First-principles data

| formula | symmetry | theory | remark | formation energy referenced to the P4mm phases of Ba$_2$Ag$_2$SeTeF$_2$ and Ca$_2$Ag$_2$SeTeF$_2$ [meV per atom] |
|---|---|---|---|---|
| Ag$_2$BaCaF$_2$SeTe | Imm2 | GAM | doubtful: it includes the strain energy of another functional's geometry | 11.64 |